Simulation summary

Q: What does r2SCAN+rVV10 give for the reaction N-H* + AlMe3 → N-AlMe2* + CH4 (first ligand exchange) on TiN(111) capped by a complete NH layer occupying the next N layer's sites (0.93 nm² supercell) (remark: not checked against measurements)?
A: The pre-reaction adsorption energy, negative when bound is -1.00 eV, the overall reaction energy, from separated reactants to separated products is -1.94 eV, the E_rxn with the gaseous product still adsorbed, relative to the separated reactants is -2.13 eV and the product desorption energy is 0.19 eV.

Task: estimate the ωB97M-V//r2SCAN+rVV10 result for the reaction H2O(g) → OH* + H* (dissociative adsorption; OH goes to the In atom and H to the P atom) at two bonded surface atoms (bare In and bare P) on clean InP(111)A-2×2 (1.80 nm² cell) (remark: not checked against measurements).
Answer: pre-reaction adsorption energy, negative when bound -0.53 eV and reaction energy from separated reactants to product -0.30 eV